formula	symmetry	system	theory	remark	result
Si(001)-2×1 with H termination	-	reaction SiH3CH3(g) + H* → SiH2CH3* + H2(g) (exchange with a surface group; the two bonds swap partners) at a surface Ge atom next to Ge, periodic cell with a 2.36 nm² cross section	r2SCAN+rVV10	not checked against measurements	activation barrier (from the adsorbed state) 2.04 eV; transition-state energy (relative to the separated reactants) 1.80 eV; reverse barrier (from the adsorbed products) 2.15 eV; overall barrier (largest rise from any state to a later one, desorption included) 2.04 eV
monoclinic HfO2	P21/c	Cd on Hf's site, net spin 0 μB at charge 0 and 1 μB at charge -1	HISS	a lower electronic state was found; one charge is never the lowest (negative U); one vibration describes it poorly; from an extrapolated curve; such barriers missed their lab check, and real ones can be far lower	classical capture barrier from the configuration-coordinate curves (electron capture at charge 0) 0.00 eV; Marcus capture barrier (electron capture at charge 0) 0.02 eV
amorphous-phase InGaZnO4	-	Zn atom (bonded to 4 O; 3.89 Å from the defect) at an O vacancy holding one H (charge +1; as H on metal; the missing O was bonded to 1 In, 1 Ga and 1 Zn; nearest metals Ga at 1.7 Å, Zn at 2.1 Å, In at 2.3 Å, Zn at 2.8 Å and Zn at 3.0 Å)	r²SCAN	not checked against measurements; a learned potential made the glass; without the cell's charged background, about 0.2 eV higher per unit of positive charge; with the core hole its sign may differ	initial-state Zn 1s binding-energy shift (relative to its element's mean in the defect-free film) -0.17 eV; initial-state Zn 1s binding-energy shift (relative to the same atom without the defect) 0.04 eV
Ru(0001)-p(2×2)-O (θ = 1/4, hcp sites)	-	surface Ru atom (bonded to H and 9 Ru; 1.2 Å below the adsorbate-free surface's top heavy atom; one of 2 alike) beside intact adsorbed 3-hexyne, adsorbed at a surface density of 0.99 × 10¹⁴ per cm²	r2SCAN ΔSCF on r2SCAN+rVV10 geometries	its lab check passed, but had no case like this	core-level Ru 3d5/2 binding energy (from the Fermi level, calibrated to one measured line) 279.53 eV; core-level Ru 3d5/2 binding-energy shift (relative to the substrate's own line) -0.46 eV; initial-state part of the Ru 3d5/2 shift (relative to the substrate's own line) -0.41 eV; final-state (screening) part of the Ru 3d5/2 shift (relative to the substrate's own line) -0.05 eV
amorphous SiO2 with a surface OH density of 4.1 nm⁻²	-	band of the Si-O stretch of OH bonded to Si (mixed with the bend of OH bonded to Si; the higher in wavenumber of 2 such; one mode per cell) at the reacting site before the step O-SiHCl2* + H2O → O-SiHCl(OH)* + HCl (earlier: SiHCl3 binds at O-H and loses Cl as HCl), lateral cell size 1.5 nm²	GGA-PBEsol	one small patch, and a learned potential made the glass	mean length of the stretching bonds 1.599 Å
vitreous Al3O3N	-	one He atom, in the ring of 5 Al, 1 N and 4 O forming one cell's limiting constriction, whose centre lies 1.67 Å from the nearest atom of the undistorted network, shortest contact 1.93 Å for He···O	PBE0-D3(BJ) on r2SCAN+rVV10 geometries	not checked against measurements; a learned potential made the glass	barrier to permeation (highest point of the easiest path through the glass, relative to the free gas) 1.87 eV; barrier to diffusion (highest point of the easiest path through the glass, relative to the lowest site) 1.54 eV
W(110) (clean surface)	-	reaction HfCl4 → HfCl3* + Cl* at a full inhibitor layer of 1,2-ethanedithiol (bound by ethanedithiol → C2H4* + 2 S* + H2; 2.0 per nm²), lateral cell area: 1.48 nm²	r2SCAN+rVV10	an unconfirmed saddle; the inhibitors move aside, over an unknown barrier	Bader charge of the reacting W atom at the transition state 0.20 e; Bader charge of the reacting Hf atom at the transition state 2.32 e; Bader charge of the reacting Cl atom at the transition state -0.65 e
OH⁻-mediated Si–O bond scission in the SiO2 model cluster SiF3-OSi(OH)3 in water	-	with 3 extra explicit water molecules and 1 M etchant, via an associative route	DLPNO-CCSD(T)/CBS//B3LYP-D4 plus ωB97M-V/SMD solvation	this method missed its lab check	Gibbs energy barrier at 25 °C (largest rise from the reactants or any minimum reached first) 84.6 kJ/mol; log10 of the Eyring rate per bond in s⁻¹ (25 °C, 1 mol/L of etchant) -2.0
a-InGaZnO (In:Ga:Zn = 1:3:6)	-	O atom (bonded to 2 Ga and 1 Zn; 2.87 Å from the defect) at interstitial H (charge -1; as a hydroxyl; nearest metals Zn at 2.5 Å, Zn at 2.6 Å, Zn at 2.7 Å, Ga at 2.8 Å and Ga at 2.8 Å)	r²SCAN	not checked against measurements; a learned potential made the glass; metals trap two of the electrons, and in HSE06 such forms are almost never as stable as charge +1; without the cell's charged background, about 0.2 eV higher per unit of positive charge; with the core hole its sign may differ	initial-state O 1s binding-energy shift (relative to its element's mean in the defect-free film) 0.49 eV; initial-state O 1s binding-energy shift (relative to the same atom without the defect) 0.10 eV
gas-phase reaction WMe6 → WMe5 + Me	-	-	PBE0-D3(BJ)	-	bond dissociation enthalpy at 298 K 146.8 kJ/mol; reaction entropy at 298 K and 1 bar 193 J/(mol K)
SiCl2F2 surface species on a Mo3Si(110) slab with silicon termination	-	-	RPBE//rev-vdW-DF2	the same calculation in rev-vdW-DF2 missed its lab check	adsorption energy (negative if bound) 0.21 eV; formation energy (against HF(g), SiH4(g), HCl(g) and H2(g)) -3.47 eV
gas-phase reaction Al2Me6 → 2 AlMe3	-	-	a collision-limit estimate on ωB97M(2)//PBE0-D3(BJ)	not checked against measurements	log10 of an upper bound on the high-pressure rate constant in s⁻¹ (200 °C) 10.7; log10 of an upper bound on the high-pressure rate constant in s⁻¹ (300 °C) 12.0; log10 of an upper bound on the high-pressure rate constant in s⁻¹ (400 °C) 13.0